First-principles data

We ran PBE on the (001) surface of monoclinic HfO2 [P21/c] (10.3 Å film) and found that its surface energy is 1.55 J/m2.

When the (110) surface of Ti3Nb2N5 [I4/mmm] (d_slab = 4.3 Å) is calculated with PBEsol, the surface energy is 1.45 J/m2.

When a 2D form of Pt2SSe2Te [P3m1] (1 ML) is calculated with LDA (remark: doubtful: the gap is so narrow that the bands may be crossed or inverted), the computed smallest direct gap is 0.700 eV.

We ran PBE+D4 on the (11-20) surface of CuSi2P3 [P3m1] (d_slab = 3.7 Å) and found that its computed band gap is 0.85 eV.